Crystal  Space group  System  Method  Result
rhombohedral SnPbCa₂Te₄  No. 166  light: sun, lifetime: 1, gap: HSE06, bands: semilocal  a photovoltaic cell's simulation (drift-diffusion, with HSE06's gap and AMSET on r2SCAN's bands)  PCE under solar illumination 12.31 %; open-circuit voltage under solar illumination 0.55 V; short-circuit photocurrent normalised to incident solar power 311 mA/W; FF (solar illumination) 72 %
orthorhombic Al₄GaSb₅  No. 44  -  a photovoltaic cell's simulation (drift-diffusion, with HSE06's gap and AMSET on r2SCAN's bands)  PCE under solar illumination 12.2 %; FF (solar illumination) 77 %; short-circuit photocurrent normalised to incident solar power 226 mA/W; open-circuit voltage under solar illumination 0.70 V